DFT results

[r²SCAN+rVV10] Ge7Si (space group Pm): theoretical maximum gap around the Fermi energy = 0.233 eV, theoretical HOMO-LUMO energy gap ΔEHL = 0.233 eV
[optB86b-vdW] intermetallic Ti₆Pt₇Al₁₆ (space group Fm3̄m), nickel dopant on a platinum site (NiPt) (site 1 of 2), sublattice concentration 1/7: electronic density of states near the Fermi level (within about 0.4 eV) = 0.367 states/eV per atom
[PBEsol] AgAsFLa, (100)-oriented film, thickness ≈ 8 Å, indices referred to the ordered cell, Br substituted for the outermost F: mean distance to the closest neighbouring atom = 2.565 Å, thickness excluding van der Waals radii = 8.695 Å, nearest-neighbour separation between a substitutional atom and the host film = 3.005 Å
[r²SCAN+SOC] (110)-oriented intermetallic CuZnBi surface (space group F4̄3m), t_film = 6.6 Å: electron work function = 4.33 eV
[SevenNet-0+D3(BJ) (machine-learned potential)] PbCd3S4 (space group Pm), neutral O interstitial, 32-atom cell, from the pure elements: E_f = -0.52 eV
[vdW-DF3-opt2] (100)-oriented red copper oxide surface (space group Cmcm), t_film = 5.5 Å (remark: doubtful: it includes the strain energy of another functional's geometry): surface formation energy = 1.07 J m-2
[PBEsol] AlB2-type vanadium diboride (space group P6/mmm), sulfur dopant on a boron site (S_B), sublattice concentration 1/16: electronic density of states near the Fermi level (within about 0.4 eV) = 0.513 states/eV per atom
[HSE06] PbCdS2 (space group Cm), Bi substituting for Pb (site 2 of 3), 16.7% Bi: theoretical maximum gap around the Fermi energy = 1.488 eV, theoretical HOMO-LUMO energy gap ΔEHL = 0.000 eV
[r2SCAN] intermetallic Pt₆AuIn (space group P4/mmm), gallium dopant on a platinum site (GaPt) (next to 4 Au and 8 Pt), sublattice concentration 1/24: lattice parameter a = 4.024 Å, unit cell dimension c = 7.919 Å, mean dopant–neighbour distance over the 12 closest atoms = 2.811 Å, per-atom volume change ΔV/V0 = -0.027 %
[r²SCAN+D4] CuB2C8N8, sheet: ionisation energy = 9.01 eV
[r²SCAN+rVV10] chalcopyrite AgAlS2 (space group I-42d), In substituting for Ag, 1 in 8: substitution energy E_sub = 1.16 eV
[rVV10] MgMn₂Cl₆ (magnesium manganese chloride) (space group C2/m), neutral chlorine-site vacancy (VCl) (next to 2 Mg and 1 Mn), supercell size: 36 atoms (remark: not the ground state): total spin moment ms of the cell = 39 μB, max. atomic spin moment ms = 4.421 μB
[HSE06] AgSSb (space group Pnma): theoretical Eg^dir = 0.925 eV
[r2SCAN] Sc2N (space group R-3m): electronic density of states near the Fermi level (within about 0.4 eV) = 0.740 states/eV per atom
[PBEsol] Y8Ni (space group P-62m), neutral Y vacancy (13-fold site), 27-atom cell: electronic density of states near the Fermi level (within about 0.4 eV) = 1.297 states/eV per atom
[PBEsol] intermetallic V₄Cr (space group R3̄m): theoretical VBM–CBM gap = 0.00 eV
[LDA] (010)-oriented Ba₂HPPd surface (space group P2₁/m), t_film = 4.4 Å (remark: doubtful: it includes the strain energy of another functional's geometry): surface formation energy = 0.64 J m-2
[r2SCAN] NpPd₂Ge₂ (neptunium palladium germanide) (space group I4/mmm), (100) facet, t_film = 4.1 Å: electronic density of states near the Fermi level (within about 0.2 eV) = 0.735 states/eV per atom, spin polarization P close to the Fermi level = 5.42 %, max. atomic spin moment ms = 3.787 μB
[PBEsol] NaSr₄Ta₃O₁₂ (sodium strontium tantalum oxide) (space group Im3̄m): Poisson's ratio (Voigt–Reuss–Hill average) = 0.264, isotropic aggregate VP = 5.993 km s⁻¹, polycrystalline transverse sound velocity = 3.394 km s⁻¹, Debye temperature derived from elastic moduli = 474.4 K
[PBE0] Cd3Hg2ZnSbSe5 (space group P1), middle pair: theoretical maximum gap around the Fermi energy = 1.471 eV, theoretical HOMO-LUMO energy gap ΔEHL = 1.471 eV
[EV93] (110)-oriented intermetallic Ba₄MgIn surface (space group P4/mmm), t_film = 6.0 Å (remark: doubtful): electronic density of states near the Fermi level (within about 0.2 eV) = 1.212 states/eV per atom
[r2SCAN] UB2 (space group P6/mmm), La substituting for U, 1 in 12: substitution energy E_sub = 1.94 eV
[HSE06] Mg2Cd3S5 (space group Imm2), (010) surface, 10.2 Å film: theoretical VBM–CBM gap = 2.92 eV
[PBEsol] Pd₃Te₂ (palladium telluride) (space group R32), neutral palladium-on-tellurium antisite (PdTe), supercell size: 35 atoms: electronic density of states near the Fermi level (within about 0.4 eV) = 0.488 states/eV per atom
[MACE-MPA-0 (machine-learned potential)] intermetallic FeCuPd₈Pt (space group Cm): polycrystalline transverse sound velocity = 2.252 km s⁻¹, Debye temperature derived from elastic moduli = 306.0 K
[r²SCAN+rVV10] (100)-oriented intermetallic FeCo₄ surface (space group I4/m), t_film = 9.4 Å: magnetic moment = 2.13 Bohr magnetons per atom
[HSE06] Al₅As₆Ga₃Sb₂ (space group Cm), silicon dopant on an antimony site (SiSb) (next to 3 Al and 1 Ga), sublattice concentration 1/6 (remark: doubtful: it includes the strain energy of another functional's geometry): substitution energy E_sub = 1.04 eV
[PBEsol] Ag₂As₅Ge₄P (space group P1): volume per atom = 23.2 Å^3/atom
[HISS] (100)-oriented intermetallic Fe₅Co₃ surface (space group I4/mmm), t_film = 7.9 Å (remark: doubtful: the cells may be in different spin or electronic states, so their differences needn't come from the stated change): electron work function = 4.30 eV
[r2SCAN] intermetallic Ag₇Al₃ (space group P1), neutral aluminum-site vacancy (VAl) (site 3 of 3), supercell size: 30 atoms: average outward relaxation of the first-neighbor shell around the defect = -0.021 Å, maximum displacement of a host atom from its unrelaxed position = 0.084 Å
[optB86b-vdW+SOC] TiFeP (space group P-62m), (10-10) surface, 5.1 Å film: electronic density of states near the Fermi level (within about 0.2 eV) = 1.107 states/eV per atom, max. atomic spin moment ms = 1.926 μB, largest single-atom μ_orb (magnitude) = 0.081 μB
[r2SCAN] Sr₂CrN₃ (strontium chromium nitride) (space group P1̄), barium dopant on a strontium site (BaSr) (site 1 of 2), sublattice concentration 1/12: substitution energy E_sub = 0.42 eV